{"formula": "tetragonal Ir2CuAl", "sg": "P4mm", "xc": "r²SCAN+SOC", "remark": "doubtful: it includes the strain energy of another functional's geometry", "formation energy [eV per atom]": -0.2}
{"formula": "Ti3Zn2Ga", "sg": "P4/mmm", "xc": "LDA", "formation energy [eV per atom]": -0.3}
{"formula": "orthorhombic ScGe", "sg": "Pnma", "xc": "HSE06", "remark": "doubtful: it includes the strain energy of another functional's geometry", "formation energy [eV per atom]": -0.9}
{"formula": "rhombohedral Mg2Sc2Ag3", "sg": "R-3m", "xc": "PET-MAD-S 1.6 (machine-learned potential)", "formation energy [eV per atom]": -0.2}
{"formula": "tetragonal AgTlTe", "sg": "P4/nmm", "xc": "PBEsol", "formation energy [eV per atom]": -0.2, "experiment": "AgTlTe (Pnma): formation enthalpy -62.8 kJ/mol (298 K, EMF)"}
{"formula": "trigonal MgZn5Se4Te2", "sg": "P31m", "xc": "r2SCAN", "formation energy [eV per atom]": -0.8}
{"formula": "orthorhombic RhAsS", "sg": "Pca2_1", "xc": "PET-MAD-S 1.6 (machine-learned potential)", "formation energy [eV per atom]": -0.8}
{"formula": "monoclinic Cd2SnHgS2Te2", "sg": "Cm", "xc": "BEEF-vdW", "formation energy [eV per atom]": -0.3}
{"formula": "orthorhombic FeNiCo2Ge8", "sg": "Immm", "xc": "OFR2", "remark": "doubtful: it includes the strain energy of another functional's geometry", "formation energy [eV per atom]": 0.0}
{"formula": "orthorhombic InB3AsBi3", "sg": "Amm2", "xc": "PBEsol", "formation energy [eV per atom]": 0.6}
{"formula": "Pd7Sn", "sg": "Fm-3m", "xc": "r²SCAN+SOC", "formation energy [eV per atom]": -0.3}
{"formula": "cubic ScRhNiCd", "sg": "F-43m", "xc": "PBEsol", "formation energy [eV per atom]": -0.4}